First-principles data

formula; symmetry; case; theory; remark; result
β-gallium oxide; -; Se replacing O (SeO), 3-coordinated O site (2 octahedral Ga neighbours), q = +2, off-center Se, phonon–free-carrier scattering excluded, N_defect = 1×10²⁰ cm⁻³, averaged over directions; HSE06 (partly with r2SCAN force constants) + T-matrix and Boltzmann transport; "the same calculation in r2SCAN missed its lab check on dopants that give free carriers; the defect's scattering is probably a little low"; "lattice contribution to the thermal conductivity at 200 K 17.4 W/m-K; lattice contribution to the thermal conductivity at 400 K 9.29 W/m-K; lattice contribution to the thermal conductivity at 600 K 6.51 W/m-K"
β-ZrF4(100); -; reaction Zr* + F* + CH3COOH(g) → Zr(CH3COO)* + HF(g) at a top Zr atom (originally bonded to 6 F), 1.54 nm² cell; HSE06-D3(BJ)//r2SCAN+rVV10; not checked against measurements; ligand-uptake reaction energy -0.69 eV
Ge(100)-(2×1), with one SH and one H on each dimer, and every SH on the same side of the row; -; "reaction S-H* + Si2Cl6 → S-Si(SiCl3)Cl2* + HCl (first ligand exchange; SiCl3 = trichlorosilyl), 1.28 nm² cell"; transition-state theory on ωB97M-V//r2SCAN+rVV10 with a CCSD(T) cluster correction; r2SCAN+rVV10 missed its lab check on barriers; "log10 of the rate coefficient in s⁻¹ for crossing the barrier out of the adsorbed state at 300 °C 3.1; log10 of the rate coefficient in s⁻¹ for crossing the barrier out of the adsorbed state at 400 °C 4.4"
amorphous InGaZnO4 with a low mass density of 4.75 g cm⁻³; -; "O atom (of a hydroxyl; neighbours Zn at 1.91 Å (which has 3 O), Ga at 1.95 Å (4 O); H at 0.972 Å; 0.97 Å from the defect) at interstitial H (charge +1; as a hydroxyl; nearest metals Zn at 2.4 Å, Ga at 2.5 Å, Zn at 2.7 Å, Zn at 3.3 Å and Zn at 3.3 Å)"; LAK with a full core hole on r2SCAN geometries; "such values missed their lab check; a learned potential made the glass; includes a lasting rearrangement of the glass"; "O K-edge absorption onset shift relative to the same atom without the defect 1.78 eV; E_centroid(with defect) − E_centroid(without defect) for the same atom's O K-edge absorption 0.86 eV"
bond scission of adsorbed Zn(C2H5)2Br that gives Zn(C2H5)2* and Br* on tungsten (110); -; -; harmonic transition-state theory on optB88-vdW//rev-vdW-DF2; "the same calculation in rev-vdW-DF2 missed its lab check on barriers; only an estimate, as no saddle converged; a reactant or product has no intact minimum"; log10 of the reverse rate constant in s⁻¹ at 300 °C, per site at unit coverages -7.2
HfO2; Pca21; Co on Hf's site, in the growth that favours it most, with chemical potentials relative to the elements of -1.77 eV for Co and -9.15 eV for Hf; r2SCAN with HSE06 band edges; not checked against measurements; "formation energy at the VBM for charge state +2 0.93 eV; formation energy at the VBM for charge state +1 1.68 eV; formation energy at the VBM for charge state 0 2.74 eV; formation energy at the VBM for charge state -1 4.14 eV; formation energy at the VBM for charge state -2 6.42 eV; formation energy at the VBM for charge state -3 11.51 eV"
titanium disilicide; Cmcm, orthorhombic; C49 structure, axes a < c < b, uniaxial tension along [010], other stresses relaxed; r2SCAN; -; small-strain Young's modulus 178 GPa
the gas-phase ligand exchange RuHF4 + SiH4 → RuH2F3 + SiH3F; -; -; PW6B95-D3(BJ)//ωB97X-D3(BJ); not checked against measurements; enthalpy of activation at 298 K relative to the separated reactants on the quartet path 36.1 kJ/mol
4H-silicon carbide; P6_3mc, hexagonal; Ir in an interstitial position (Ir_i), 4H polytype, charge 0, spin 1/2, about C1 symmetry, nucleus: Si with 3 C at 1.81 to 2.03 Å and 1 Ir at 2.14 Å, 2.87 Å from the atom with the most spin; DD-PBE0 on HSE06 geometries; -; integrated spin magnetization in the atom's Voronoi volume 0.026 electrons
surface-fluorinated α-Al2O3(0001) having 15.3 bridge-bonded F/nm² and then taking up 4.4 HF/nm²; -; A = 1.37 nm² per surface cell; r2SCAN+rVV10; a rebuilt layer, which a real surface needn't reach; "avg. Bader partial charge, added H on 1 O 0.65 e; mean length of the H-O bonds formed by added H with O coordination number 1 0.979 angstrom"
dissociation of adsorbed CO2 into CO* and O* on the Ni/Si-terminated (111) surface of NiSi at a CO precoverage of 8.6 nm⁻²; -; lateral cell area: 1.16 nm²; rev-vdW-DF2; this method missed its lab check on clean surfaces' barriers; transition-state energy relative to that on the clean surface, both referenced to the gas phase 0.36 eV
amorphous gallium zinc oxide with an atomic Ga:Zn ratio of 1:5; -; O atom (neighbours Ga at 1.88 Å (which has 4 O), Zn at 1.99 Å (4 O), Zn at 2.00 Å (4 O), Zn at 2.08 Å (5 O)), quenched sample no. 5, free of defects, convolved with a 1 eV broadening function, energies calibrated on the observed peak of ZnO; r2SCAN with half a core hole; "not checked against measurements; a learned potential made the glass"; "O K-edge XANES peak height (absolute cross section, peak 1 of 3) 1.26 Mb; maximum cross-section σ_max of O K-edge absorption peak 2 of 3 1.40 Mb; O K-edge XANES peak cross-section (peak 3 of 3) 0.60 Mb"
amorphous silicon nitride with excess silicon and 13 at.% incorporated H (SiN:H, simulated as Si52N56H16); -; reaction Si-N + HCl → Si-Cl + H-N of one molecule with one Si-N bond, one typical 1.75 Å Si–N bond, bonded neighbours: 1 H and 3 N for the target Si, 3 Si for the outgoing N, whose back-bonds lie at 108° and 133° to the bond; r2SCAN+rVV10; "the glass is a bond-switching model; the highest of 2 saddles"; zero-point correction to ETS, with the free gas and the empty glass as reference 0.00 eV
CuAu-ordered Ga0.5Al0.5As; P-4m2, tetragonal; Re replacing Al (ReAl), ordered phase of the alloy; r2SCAN with HSE06 band edges; "spin-orbit coupling matters here, and is left out; less sure for a partly filled d or f shell; a charge may not be stable"; "E(2+/+) - E_VBM 0.12 eV; E_CBM - E(2+/+) 1.72 eV; E(0/-) - E_VBM 1.77 eV; E_CBM - E(0/-) 0.08 eV"
bare Ir(111); -; "band of the C-H stretch of CH2 bonded to C and Ir (mixed with the antisymmetric C-H stretch of CH3 bonded to C; the higher in wavenumber of 2 such; one mode per cell) at the reacting site after the step ZnEt* → Zn* + Et* (earlier: ZnEt2 dissociates at its bond to Et), 1.0 nm² cell"; r2SCAN+rVV10; "not checked against measurements; noisy force constants; the product may have lower forms"; out-of-plane IR intensity per cell 0.2 km/mol
α-quartz SiO2(10-10) with 7.6 vicinal silanols per nm²; -; "surface O atom (bonded to H and Si, and to Ga of the adsorbate; donating an H bond to O; level with the adsorbate-free surface's top heavy atom) beside intact adsorbed GaMe3, coverage 0.76 per nm²"; r2SCAN+rVV10; -; "r(O-H) 1.00 angstrom; r(O-Si) 1.63 angstrom; O(surface)-Ga(adsorbate) bond distance 2.18 angstrom; length of the hydrogen bond donated to oxygen, measured between H and the acceptor 1.61 angstrom"
TiI2* → TiI* + I* on Si/Ti-terminated Ti5Si3(0001); -; -; optB88-vdW//rev-vdW-DF2; the same calculation in rev-vdW-DF2 missed its lab check; activation energy from the adsorbed reactant 0.05 eV
the reaction Zr(CH3CH(CH2)CH3)Cp2Cl* → ZrCp2Cl* + CH3CH(CH2)CH3* on Al-terminated D023-ZrAl3(110); -; -; rev-vdW-DF2; "this method missed its lab check; the saddle is mainly another motion than the bond's breaking"; activation energy from the adsorbed reactant 0.46 eV
loss of PF3 from adsorbed CoH(PF3)4, giving CoH(PF3)3* and PF3*, on Si-terminated CoSi2(111) already carrying 4.0 CH3 per nm²; -; lateral cell area: 1.49 nm²; optB88-vdW//rev-vdW-DF2; "the same calculation in rev-vdW-DF2 missed its lab check on clean surfaces' barriers; the barrier may be too high, as the path starts above the reactants' lowest state; the layer rearranges into a higher form than its reference, and a lower one may exist"; "activation energy from the adsorbed reactant 1.81 eV; ETS relative to the gas-phase reactant 0.98 eV; transition-state energy relative to that on the clean surface, both referenced to the gas phase 0.18 eV"
transition state of the gas-phase ligand exchange Mo(CH2CHCH2)Cp(CO)2 + AlI3 → MoCpI(CO)2 + Al(CH2CHCH2)I2; -; spin multiplicity 1, reaction step 1/2; ωB97X-D3(BJ); -; "Al–C distance (bond formed in the reaction) 2.00 angstrom; Al-C Mayer bond order (bond formed by the reaction) 0.92"
amorphous indium gallium oxide with an atomic In:Ga ratio of 1:2; -; "O atom (bonded to 1 In and 2 Ga; 2.75 Å from the defect) at interstitial H (charge -1; as a hydroxyl; nearest metals Ga at 2.4 Å, In at 2.6 Å, Ga at 2.7 Å, Ga at 2.8 Å and Ga at 3.1 Å)"; r2SCAN; "not checked against measurements; a learned potential made the glass; metals trap two of the electrons, and in HSE06 such forms are almost never as stable as charge +1; includes a lasting rearrangement of the glass; without the cell's charged background, about 0.2 eV higher per unit of positive charge; with the core hole its sign may differ"; "O 1s XPS binding energy shift (initial-state approximation) referenced to the mean of all O sites in the defect-free film -0.32 eV; defect-induced initial-state shift in the O 1s binding energy of the same atom -0.43 eV"
β-Si3N4(0001) with 6.0 NH2 and 6.0 NH per nm²; -; "N atom (in Cl2H3N2Si; bonded to 2 H and N; accepting an H bond from N, donating an H bond to N) of the adsorbed product of the step N-SiCl3* + N2H4 → N-SiCl2(NHNH2)* + HCl (earlier: SiCl4 binds at N-H and loses Cl as HCl), coverage 0.67 per nm²"; PBEsol ΔSCF on r2SCAN+rVV10 geometries; "its lab check passed, but had no case like this; the product may have lower forms"; "EB(N 1s) (adsorbate-free surface E_vac = 0, calibrated to one experimental line) 404.46 eV; XPS chemical shift of N 1s from the substrate component 3.91 eV"
rupture of the Si–Si bond in Si(SiH3)2(OH)-SiH3 (a cluster representing silicon) by hydrolysis in aqueous medium with NH3 as promoter; -; 3 additional explicit water molecules, 1 M etchant, direct pathway without adduct formation; PBE0-D3(BJ)/SMD//B3LYP-D4; "this method missed its lab check; the change with temperature is unreliable"; lg(k/s⁻¹) per bond from Eyring theory at 80 °C and c(etchant) = 1 mol/L 2.2
interstitial H near the interface of Al2O3 on cation-terminated In0.5Ga0.5As(001); -; 0.1 Å into the amorphous Al2O3 from interface 1, the upper cation-terminated (001) face of In0.5Ga0.5As against Al2O3, bonded to 1 O at charge +1, bonded to 1 O at charge -1, Fermi level at the VBM of In0.5Ga0.5As, against H2 molecules; HISS; "one site in one model; its depth differs with its charge; not checked against measurements"; formation energy of the defect with charge q = +1 -0.97 eV